Calculated properties

wurtzite-stannite Cu2CdGeS4 (space group Pmn21), -0.5% biaxial strain in the (010) plane by r²SCAN → ΔE vs. the undeformed cell 0.469 meV/atom, direction-averaged in-plane stress σip (positive for tension) -0.664 GPa
SiO2 (space group P21), [100], [010] shear strain component = +3% by non-SCC DFTB (tight binding) → ΔE vs. the undeformed cell 1.070 meV/atom, shear stress 0.825 GPa
Ba2Ir3O8 (space group C2/m), ε_biax = -1.2% in the (001) plane by PBEsol → ΔE vs. the undeformed cell 2.415 meV/atom, direction-averaged in-plane stress σip (positive for tension) -1.876 GPa
La2Mo4O15 (space group P21/c), ε_biax = -0.5% in the (001) plane by PBEsol → ΔE vs. the undeformed cell 0.203 meV/atom, direction-averaged in-plane stress σip (positive for tension) -0.432 GPa
Cu2CdIn2Se5 (space group Cm), ε_biax = +0.8% in the (001) plane by SevenNet-l3i5 (machine-learned potential) → ΔE vs. the undeformed cell 0.597 meV/atom, direction-averaged in-plane stress σip (positive for tension) 0.454 GPa
AlB5N6 (space group P3m1), ε_biax = -2.4% in the (10-10) plane by PET-MAD-S 1.6 (machine-learned potential) → ΔE vs. the undeformed cell 21.87 meV/atom, direction-averaged in-plane stress σip (positive for tension) -23.07 GPa
Sn2SeTe, 2D sheet, ε_biax = +2.4% in plane by r2SCAN-L → ΔE vs. the undeformed cell 5.613 meV/atom, average in-plane stress σ2D (+ tensile, − compressive) 1.637 N/m
ScPt2Ga7 (space group I4/mmm), ε_biax = -1.2% in the (110) plane by r²SCAN (remark: doubtful) → ΔE vs. the undeformed cell 2.491 meV/atom
Cd2SeTe (space group P3m1), +3% shear strain between [0001] and [11-20] by vdW-DF2 → ΔE vs. the undeformed cell 0.913 meV/atom, shear stress 0.274 GPa
ilmenite-type CdSnO3, +2.4% [1-100] uniaxial strain by r2SCAN+D3(BJ)-ATM → ΔE vs. the undeformed cell 4.080 meV/atom, stress along the uniaxial loading direction (positive for tension) 4.237 GPa
Fe3Co (space group Immm), under biaxial strain of +4.5% in the (010) plane, other dimensions fixed by MACE-MPA-0 (machine-learned potential) → ΔE vs. the undeformed cell 67.86 meV/atom, direction-averaged in-plane stress σip (positive for tension) 18.24 GPa
rock-salt SnTe (space group Fm-3m), uniaxial strain ∥ [001]: -2.4%, transverse dimensions constant by rVV10 → ΔE vs. the undeformed cell 8.180 meV/atom, stress along the uniaxial loading direction (positive for tension) -2.987 GPa